LAK on r²SCAN geometries run on a-InZnO (In:Zn = 1:3), In atom (bonded to 5 O; 3.04 Å from the defect) at interstitial H (charge +1; as a hydroxyl; nearest metals Zn at 2.3 Å, Zn at 2.4 Å, Zn at 2.5 Å, Zn at 2.6 Å and Zn at 2.7 Å) (remark: such values missed their lab check, which had only other elements; a learned potential made the glass) finished: ¹¹⁵In NMR quadrupolar coupling parameter C_Q = 105 MHz